r²SCAN predicts that LiSc$_{2}$MoSi$_{2}$ (lithium scandium molybdenum silicide) (space group No. 11) has a magnetic moment of 0.0 μ_B/atom.
r²SCAN predicts that the Li-Co-Al compound Li$_{2}$CoAl$_{3}$ (space group No. 164) has an atomic volume of 13 A^3/atom.
r²SCAN gives SnNb$_{5}$Se$_{8}$ (tin niobium selenide) (space group No. 12) an atomic volume of 21 A^3/atom.
r2SCAN+rVV10 gives Nb$_{2}$CdC (niobium cadmium carbide) (space group No. 166) an atomic volume of 16 A^3/atom.
r²SCAN gives LaPd$_{2}$Be$_{2}$C (lanthanum palladium beryllium carbide) (space group No. 139) an electron-phonon resistivity at 300 K of 11 μΩ cm.
r²SCAN predicts that B2 ZrOs has a calculated energy gap of 0.0 eV. Measurements on it find a band gap of 0 eV (a metal, no gap).
r²SCAN gives the Y-Pt-Ag compound Y$_{2}$PtAg (space group No. 26) a ρ of 8.61 g/cm³, a decomposition energy (negative if stable) of 11 meV atom⁻¹, a cohesive energy per atom of 5.04 eV/atom and an electronic density of states at the Fermi level N(E$_{F}$) of 0.59 per eV per atom.
HSE06 gives chalcopyrite LiInTe2 (space group I-42d) a calculated energy gap of 2.3 eV. When it is measured, the band gap is 1.46 eV (chalcopyrite).
PBEsol predicts that TiGeO4 (space group P2/c) has a static k value of 35.
r2SCAN+rVV10 predicts that MgIn$_{2}$Te$_{3}$I$_{2}$ (space group No. 156) has an E$_{f}$ of -0.7 eV/atom.
r2SCAN+rVV10 gives YSi2 (space group P6/mmm) a calculated energy gap of 0.0 eV. In the lab, YSi2 (phase not stated) shows a band gap of 0 eV (metallic, no gap).
r2SCAN+rVV10 predicts that La4Ge3S12 (space group R3c) has an atomic volume of 23 A^3/atom.
r2SCAN+rVV10, from the Fermi surface gives MgIr$_{3}$B$_{4}$ (magnesium iridium boride) (space group No. 176) an average unscreened plasma frequency of 2.93 eV.
r²SCAN gives Mg2PbP2 (space group P-3m1) a magnetic moment of 0.0 μ_B/atom.
r²SCAN gives CsNaLi$_{3}$Cl$_{5}$ (cesium sodium lithium chloride) (space group No. 6) an E$_{f}$ of -2.1 eV/atom.
r²SCAN gives HfTiOs2 (space group P4/mmm) a ρ of 15.89 g/cm³, a decomposition energy (negative if stable) of 32 meV atom⁻¹, a cohesive energy per atom of 7.58 eV/atom and an electronic density of states at the Fermi level N(E$_{F}$) of 0.14 per eV per atom.